{"formula": "TaCu", "sg": "Pmmn, orthorhombic", "xc": "rSCAN", "D(E) averaged from about 0.2 eV below to about 0.2 eV above EF [states/eV per atom]": 0.431, "Fermi-surface average of vF [10⁵ m/s]": 4.652}
{"formula": "Mo6PtCu", "sg": "Pm-3, cubic", "xc": "HSE", "D(E) averaged from about 0.2 eV below to about 0.2 eV above EF [states/eV per atom]": 0.585}
{"formula": "ZrPtGa", "sg": "P63/mmc", "case": "+1.5% uniaxial strain along [11-20]", "xc": "r²SCAN", "D(E) averaged from about 0.2 eV below to about 0.2 eV above EF [states/eV per atom]": 0.532, "uniaxial normal stress (compression negative) [GPa]": 3.238}
{"formula": "ZnSc2InN", "sg": "P4/mmm, tetragonal", "xc": "N12", "D(E) averaged from about 0.2 eV below to about 0.2 eV above EF [states/eV per atom]": 0.371}
{"formula": "ZrNbMoP3", "sg": "R3, rhombohedral", "case": "keeping the TaNbMoP3 lattice", "xc": "WC", "D(E) averaged from about 0.2 eV below to about 0.2 eV above EF [states/eV per atom]": 0.196}
{"formula": "Ag4CaAs2", "sg": "R-3m", "xc": "vdW-DF-cx", "D(E) averaged from about 0.2 eV below to about 0.2 eV above EF [states/eV per atom]": 0.118}
{"formula": "Ta3Nb2Ag", "sg": "P4/mmm, tetragonal", "xc": "LDA+SOC", "D(E) averaged from about 0.2 eV below to about 0.2 eV above EF [states/eV per atom]": 0.971}
{"formula": "HfGaS", "sg": "P4/nmm, tetragonal", "xc": "HSEsol+SOC", "D(E) averaged from about 0.2 eV below to about 0.2 eV above EF [states/eV per atom]": 0.247}